Simulation summary

compound, space group, functional, spin moment per Fe atom [Bohr magnetons], experiment
frohbergite (FeTe2), -, optB88-vdW, 0.00, -
FeSO4, Pnma, DFT-r2SCAN, 3.39, "FeSO4 (orthorhombic, Cmcm): ordered moment = 4.1 μB (for Fe, 4.2 K)"